Computed values

A (0 1 0) slab of Zn3Se2Te (space group Cc) (6.1 Å slab) was studied in DFT-LDA, where its ionization energy equals 5.7 eV.
A (11-20) slab of BaZn2Sb2 (space group P-3m1) (6.8 Å slab) was studied in r2SCAN meta-GGA, where its ionization energy equals 3.6 eV.
The (11-20) surface of SrMg2As2 (space group P-3m1) (4.4 Å film) was studied in HISS, where its ionization energy equals 4.9 eV.
The (100) surface of SrLaGaO4 (space group I4mm) (9.6 Å film) was studied in HSE12, where its ionization energy equals 5.6 eV.